Hf2Zr2C3 (P-1), N substitutional on C (next to 3 Hf and 3 Zr), 1 in every 12 substituted
functional: DFT-HSE06
density of states within about 0.4 eV of the Fermi level: 0.274 states/eV per atom

PtFeO2 (R-3m)
functional: PBEsol+DMFT
largest lasting moment of a d shell in the paramagnet: 4.706 μB
largest instantaneous moment of a d shell: 4.734 μB

CdHgSSe (Pmn21), (100) surface, 10.6 Å film
functional: DFT-HSE06
surface energy: 0.2 J/m2

Zr2TiS2Se4 (P3m1), Nb substitutional on Zr (next to 6 Se), 1 in every 8 substituted
functional: rev-vdW-DF2
remark: doubtful: it includes the strain energy of another functional's geometry
substitution energy: 1.6 eV